First-principles data

Q: What does r2SCAN+rVV10 give for substitutional B on the Ga site at the 180° domain wall lying in the (11-20) plane of wurtzite GaN (armchair-type inversion boundary, defect charge 0, wall area per defect 114 Å²)?
A: The minimum bond length at B in the minimum-energy configuration at the domain wall is 1.62 Å, the B Bader charge at the energetically favored wall site is 2.21 e, the shortest B bond length in the preferred domain is 1.66 Å and the QB(B), lower-energy domain is 2.19 e.